Calculated properties

r2SCAN+rVV10 run on Br₄NbO₂W (Cm) finished: magnetic moment per atom = 0.00 μB per atom
r²SCAN run on LiPSn (P6₃mc) finished: magnetic moment per atom = 0.00 μB per atom
r²SCAN run on CdCuP₂Sc (P3m1) finished: magnetic moment per atom = 0.00 μB per atom
r²SCAN run on O₃RhTl (R3c) finished: magnetic moment per atom = 0.00 μB per atom
r2SCAN+rVV10 run on CaTl2Bi2Se2 (R-3m) finished: magnetic moment per atom = 0.00 μB per atom
r²SCAN run on BaGe₂Mg₂O₇ (Cmcm) finished: magnetic moment per atom = 0.00 μB per atom
r2SCAN+D4 run on BiBr₂Sb (C2/m) finished: magnetic moment per atom = 0.00 μB per atom
r²SCAN run on BaO₃Ti (I4cm) finished: magnetic moment per atom = 0.00 μB per atom
r2SCAN+rVV10 run on γ2′-AuCd finished: magnetic moment per atom = 0.00 μB per atom
r²SCAN run on Ta4SiP (P4/mcc) finished: magnetic moment per atom = 0.00 μB per atom
HSE06+D3 run on InSeBr (R3m) finished: magnetic moment per atom = 0.00 μB per atom
r²SCAN run on AgCl (Pm-3m) finished: magnetic moment per atom = 0.00 μB per atom
r²SCAN run on OsTiW (P4mm) finished: magnetic moment per atom = 0.00 μB per atom
r2SCAN+rVV10 run on rutile F₂Mg (P4₂/mnm) finished: magnetic moment per atom = 0.00 μB per atom
r²SCAN run on ordered Hf₀.₅Zr₀.₅O₂ (Pm) finished: magnetic moment per atom = 0.00 μB per atom
r2SCAN+rVV10 run on InRbS₂ (I4/mcm) finished: magnetic moment per atom = 0.00 μB per atom
r2SCAN+rVV10 run on Tl2ThCl6 (P-3m1) finished: magnetic moment per atom = 0.00 μB per atom
r²SCAN run on Ga₂InNi₃ (P6/mmm) finished: magnetic moment per atom = 0.00 μB per atom
r2SCAN+rVV10 run on alpha-Al₃Y finished: magnetic moment per atom = 0.00 μB per atom
r²SCAN run on BaCuFS (P4/nmm) finished: magnetic moment per atom = 0.00 μB per atom
r²SCAN run on CsC8 (P6/mmm) finished: magnetic moment per atom = 0.00 μB per atom
r²SCAN run on OSc₂ (I4₁/amd) finished: magnetic moment per atom = 0.00 μB per atom
r²SCAN run on β-NiZn (Pm-3m) (remark: the magnetic order is undecided) finished: magnetic moment per atom = 0.10 μB per atom
r²SCAN run on CaHg₂ (P6/mmm) finished: magnetic moment per atom = 0.00 μB per atom